When rhombohedral Zr2Nb2Ru (R3m) is calculated with r2SCAN meta-GGA, the density is 8.465 g/cm³, the mean distance to the nearest neighbour is 2.791 Å, the lattice constant a is 4.693 Å, the lattice constant c is 14.48 Å, the mean distance from Zr to its 4 nearest neighbours is 2.859 Å and the mean distance from Nb to its 4 nearest neighbours is 2.805 Å.